First-principles data

With our DFT code (r²SCAN), we obtain for ZnTe:P (N_P = 10^17.8 cm⁻³, T_growth = 900 °C, anion share = 0.35) (remark: in holes, at the solubility limit) a log10 of the doping limit per cm³ of 20.20.
With VASP (PBEsol with hybrid band edges), we obtain for GaSb incorporating 40% AlSb and 10^20.52 zinc atoms per cm³, grown at 700 °C with anion share 0.6 under a hydrogen pressure of 10^−3 bar and subsequently heat-treated at 350 °C (remark: in holes, at the solubility limit) a log10 of the doping limit per cm³ of 20.13.